Calculated properties

formula & symmetry & method & total energy with respect to the R32 configuration with 71% unlike-atom pairs [meV per atom] \\
\hline
GaAlO3 & R3 & MACE-MPA-0+D3(BJ) (machine-learned potential) & -2.414 \\